DFT results

| Formula | Space group | Case | Functional | Remark | Zero-phonon line for electron capture in charge state -1 [eV] | Franck-Condon shift d_FC for capture of an electron by a center of charge -1 [eV] | Average vibrational quantum for electron capture by a centre of charge -1 [meV] | Lower limit of the Huang-Rhys parameter for electron capture at q = -1 | Classical ΔE_b for nonradiative electron capture at charge -1 [eV] | Luminescence peak if a centre of charge -1 captures an electron radiatively [eV] |
|---|---|---|---|---|---|---|---|---|---|---|
| orthorhombic ordered Ba0.5Ca0.5O | Pnma, orthorhombic | missing barium atom | r2SCAN with HSE06 band edges | further charges may be stable | 3.24 | 0.86 | 43 | 20.2 | 1.63 | 2.38 |